First-principles data

According to DFT-LDA, the Si$_{\mathrm{Sn}}^{×}$ defect in ordered Sn$_{0.2}$Si$_{0.8}$ [I-4m2, No. 119] (30-atom supercell) has a computed HOMO-LUMO gap of 0.152 eV.